{"formula": "indium gallium zinc oxide (ZnInGaO4)", "sg": "#160", "case": "point defect Se_O, at the 3a Wyckoff position with 1 Ga + 3 Zn neighbours, average distance 1.98 Å", "xc": "r2SCAN with HSE06 band edges", "remark": "a lower state may be missing; a further charge may be stable", "max. stable charge state q [e]": 6, "lowest stable defect charge state [e]": 0.00}
{"formula": "amorphous indium gallium zinc oxide with an atomic ratio of In:Ga:Zn = 1:1:2", "case": "Zn atom (bonded to 4 O; 3.91 Å from the defect) at interstitial H (charge -1; as H on metal; nearest metals Zn at 1.5 Å, In at 2.0 Å, In at 3.3 Å, Zn at 3.6 Å and In at 3.7 Å)", "xc": "r2SCAN", "remark": "not checked against measurements; a learned potential made the glass; usually not the lowest form at this charge; includes a lasting rearrangement of the glass; without the cell's charged background, about 0.2 eV higher per unit of positive charge; with the core hole its sign may differ", "initial-state contribution to the Zn 1s binding energy shift from the average over Zn atoms in the defect-free film [eV]": -0.53, "initial-state Zn 1s core-level binding energy shift relative to the same atom in the defect-free structure [eV]": 0.01}
{"formula": "Al(C2H5)3Cl(a) → Al(C2H5)3(a) + Cl(a) on IrAl(110)-Al/Ir", "xc": "harmonic transition-state theory on RPBE//rev-vdW-DF2", "remark": "a bond is so stretched that an adsorbate may be little more than its pieces", "log10(k_1/s⁻¹), forward step, T = 200 °C": 10.0, "log10(k_1/s⁻¹), forward step, T = 300 °C": 10.4, "log10(k_1/s⁻¹), forward step, T = 400 °C": 10.7, "log10 of the reverse rate constant in s⁻¹ at 300 °C, per site at unit coverages": 4.1}
{"formula": "α-quartz SiO2(0001) slab at a geminal hydroxyl coverage of 9.7 OH/nm²", "case": "etch step (*O)2SiF2 + HCl(g) + H2O(g) → (*O)SiClF2 + *OH + H2O(g) (HCl breaking the Si-O back bond, with H2O as the proton's relay), 1.44 nm² slab model", "xc": "HSE06-D3(BJ)//r2SCAN+rVV10", "remark": "not checked against measurements", "ΔE (separated reactants → separated products) [eV]": 0.66, "reaction energy ΔE at the most favourable site found (isolated reactants to isolated products) [eV]": 0.21, "reaction energy before product desorption (relative to isolated reactants) [eV]": 0.10}
{"formula": "Al substituting Co at the Σ3 (112)[1-10] symmetric tilt GB in Fm3̄m fluorite CoSi2", "case": "one solute per 1.04 nm² of boundary area", "xc": "RPBE", "remark": "not checked against measurements; the fracture surfaces are metastable", "Δ(2γ_int) per solute atom in the Rice-Wang model, solute in the as-cleaved position (negative = embrittling) [eV]": -1.63}
{"formula": "ordered Sc0.125Al0.875N", "sg": "#8", "case": "point defect Si_Al, at the 4b lattice site of an ordered alloy, with 4 nitrogen neighbours averaging 1.89 Å from the site, atoms exchanged with the pure elemental phases", "xc": "rev-vdW-DF2 with HSE06 band edges", "remark": "not checked against measurements", "formation energy with the Fermi level at midgap [eV]": 0.46, "q minimizing the formation energy E_f(q) at E_F = E_g/2 above the VBM [e]": 1}
{"formula": "clean Mo(110)", "case": "inhibitor layer of trichloro(propyl)silane (bound by Si(nPr)Cl3 → SiC3H7* + 3 Cl*), slab cell with a surface area of 1.54 nm²", "xc": "r2SCAN+rVV10", "remark": "this method missed its lab check on layers' densities and losses; the first product reacted further", "saturation density of molecules, until sites are exhausted or further molecules bind over 2.1 eV more weakly than the first [molecules per nm²]": 2.0}
{"formula": "α-Al2BaGe2", "case": "r2SCAN-optimized geometry with lattice parameters b < a < c", "xc": "HSE06 + Boltzmann transport with a constant mean free path", "remark": "not checked against measurements; its Fermi surface is small, so slight doping could change this greatly", "three-axis average of the transverse orbital MR at a field-mean free path product of 100 T nm [%]": 5.5, "three-axis average of the transverse orbital MR at a field-mean free path product of 1000 T nm [%]": 300, "orbital Δρ/ρ (B ∥ I, three-axis average, Bℓ = 100 T nm) [%]": 0.51, "orbital Δρ/ρ (B ∥ I, three-axis average, Bℓ = 1000 T nm) [%]": 3.6}
{"formula": "AlN(0001) with 75% of the surface Al atoms bearing NH2 and 25% bearing NH3", "case": "reaction N-H* + MoOF4 → N-MoF4(OH)*, A = 1.00 nm², P = 10 Pa", "xc": "transition-state theory on HSE06-D3(BJ)//r2SCAN+rVV10", "remark": "r2SCAN+rVV10 missed its lab check on sticking probabilities; a lower path may exist; includes a surface proton's move; other bonds change too; the polar slab has an unscreened field; with estimated vibrations", "log10 of the forward rate constant from the adsorbed state (s⁻¹) at 250 °C": 7.1}
{"formula": "the reaction TiI4* + Al* → TiI3* + AlI* on Al-terminated Al3Ti(110)", "xc": "RPBE//rev-vdW-DF2", "ΔE‡ from the separately adsorbed reactants [eV]": 0.29}
{"formula": "gaseous Ru(OH)2", "case": "name: dihydroxoruthenium", "xc": "binary-encounter-Bethe (BEB) theory on Hartree-Fock orbitals with an ωB97M-V threshold", "remark": "not checked against measurements; Hartree-Fock's electronic state may differ from DFT's", "electron-impact TICS at 10 eV [Å²]": 0.0534, "electron-impact TICS at 12 eV [Å²]": 0.215, "electron-impact TICS at 15 eV [Å²]": 0.989, "electron-impact TICS at 20 eV [Å²]": 2.68, "electron-impact TICS at 30 eV [Å²]": 5.24, "electron-impact TICS at 50 eV [Å²]": 7.53}
{"formula": "MeOH adsorbed on Si(100)-(2×1), with one NH2 and one H on each dimer, and every NH2 on the same side of the row", "case": "adsorbed without dissociation, 0.85/nm²", "xc": "r2SCAN+rVV10", "minimum H-bond length, adsorbate O-H···N (H···acceptor distance) [Å]": 1.82, "largest-magnitude change in O-H bond length on adsorption (signed) [Å]": 0.027, "largest-magnitude change in C-O bond length on adsorption (signed) [Å]": -0.006, "largest-magnitude change in C-H bond length on adsorption (signed) [Å]": 0.002}
{"formula": "chlorinated monoclinic HfO2(-111) surface at a Cl coverage of 9.2 nm⁻²", "case": "reaction Hf(NMe2)* + 3 Cl* → Hf vacancy + HfCl3(NMe2)(g) at a top Hf atom (originally bonded to 4 O and 3 Cl), A = 1.31 nm² per surface cell", "xc": "RPBE//r2SCAN+rVV10", "remark": "not checked against measurements; includes the strain of a crowded layer; may include a rearrangement of the surface", "E_des(etch product) [eV]": -0.49}
{"formula": "clean, fully strained Si0.75Ge0.25(001)-2×1, lattice-matched in plane to Si (strain −1.0%)", "case": "reaction BH3(g) → BH2* + H* (dissociative adsorption; BH2 goes to the Ge atom and H to the Si atom) at the two atoms of one dimer (bare Si and bare Ge), lateral cell area of 2.36 nm²", "xc": "r2SCAN+rVV10", "remark": "this method missed its lab check on barriers; one random arrangement of the alloy", "activation barrier relative to the adsorbed state [eV]": 0.13, "E_TS relative to separated reactants [eV]": -1.71}
{"formula": "a-Ga-Zn-O (cation ratio Ga:Zn = 5:1)", "case": "Ga atom (bonded to 4 O at 1.82 to 1.88 Å) (the higher in coupling of 2 such), defect-free, melt-quenched sample 1", "xc": "r2SCAN with semicore states", "remark": "such values missed their lab check; a learned potential made the glass", "C_Q(⁷¹Ga) [MHz]": 18.2}
{"formula": "the reaction Al(hfac)(CH3)2* → Al(CH3)2* + hfac* on Ru(0001)", "case": "hfac: hexafluoroacetylacetonate", "xc": "harmonic transition-state theory on optB88-vdW//rev-vdW-DF2", "remark": "the same calculation in rev-vdW-DF2 missed its lab check on barriers; only an estimate, as no saddle converged; further bonds break past the saddle", "log10(k_1/s⁻¹), forward step, T = 200 °C": 4.3, "log10(k_1/s⁻¹), forward step, T = 300 °C": 6.0, "log10(k_1/s⁻¹), forward step, T = 400 °C": 7.3, "log10 of the reverse rate constant in s⁻¹ at 300 °C, per site at unit coverages": 11.7, "reactive sticking coefficient at 300 °C (log10)": 0.0}